Simulation summary

## monoclinic ordered ZrTe0.25S1.75 [Cm]
vdW-DF-cx results
remark: doubtful: it includes the strain energy of another functional's geometry
energy of mixing from ZrTe2 and ZrS2 in the P63mc structure: 6.369 meV/atom